PBEsol run on LiTiNO (Pmmn) finished: calculated minimum direct band gap = 1.051 eV
HSE06 run on GaBiTa2O8 (Cm, No. 8), with the lattice vectors of InGaTa2O8 finished: calculated minimum direct band gap = 4.280 eV